{"formula": "HfTaV₂Ge₂", "sg": "#99", "case": "Ti-for-Hf substitution (Ti_Hf), substitution level 1/4", "xc": "DFT-LDA", "remark": "doubtful: it includes the strain energy of another functional's geometry", "substitution energy [eV]": 0.15}
{"formula": "ordered HfSe₁.₇₅Te₀.₂₅", "sg": "#156", "case": "Sb-for-Se substitution (Sb_Se) (site 6 of 7), substitution level 1/21", "xc": "MACE-MPA-0 (machine-learned potential)", "remark": "doubtful: it includes the strain energy of another functional's geometry", "substitution energy [eV]": 2.43}